Calculations on FeSbAs in P2_1/c with DFT (r2SCAN) yield a Fermi-level density of states g(EF) in the presence of SOC of 0.16 per eV per atom.
With DFT (r2SCAN), we obtain for NiPd2Te4 in C2/m a Fermi-level density of states g(EF) in the presence of SOC of 0.48 per eV per atom.